Simulation summary

FeNi3 (I4/mmm), (1 0 0) slab, film thickness 7.0 Å; PBEsol; total magnetic moment per atom: 1.23 μB/atom
CoNi3Pt2 (C2/m); PBE; total magnetic moment per atom: 0.76 μB/atom